ωB97X-D3(BJ) predicts that gaseous NbCl5(OMe2) (name: pentachloro(dimethyl ether)niobium) has a ZPE of 2.455 eV.
ωB97X-D3(BJ) predicts that gaseous W(CO)4(NMe3) (name: tetracarbonyl(trimethylamine)tungsten) has a ZPE of 4.275 eV.
ωB97X-D3(BJ) gives gaseous TiCl4(thf)⁺ (doublet, cation of: tetrachloro(tetrahydrofuran)titanium) a ZPE of 3.429 eV.
ωB97X-D3(BJ) predicts that gaseous AlCl2(iPr-amd)⁻ (doublet, anion of: dichloro(N,N'-diisopropylacetamidinato)aluminium) (remark: the ion is at best metastable) has a ZPE of 6.696 eV.
ωB97X-D3(BJ) predicts that gaseous Hf(NMe2)3(O2CH)⁺ (doublet, cation of: tris(dimethylamido)(formato)hafnium) has a ZPE of 7.330 eV.
ωB97X-D3(BJ) predicts that gaseous Ti(OMe)4(SMe2) (name: (dimethyl sulfide)tetramethoxotitanium) has a ZPE of 6.693 eV.
ωB97X-D3(BJ) gives gaseous CoCp(C2Me2)⁻ (doublet, anion of: (2-butyne)(cyclopentadienyl)cobalt) a ZPE of 4.584 eV.
ωB97X-D3(BJ) gives gaseous Co(CO)2(NO)(thf) (name: dicarbonyl(nitrosyl)(tetrahydrofuran)cobalt) a ZPE of 3.885 eV.
ωB97X-D3(BJ) gives gaseous TaCl4(NiPr2)⁻ (doublet, anion of: tetrachloro(diisopropylamido)tantalum) a ZPE of 5.455 eV.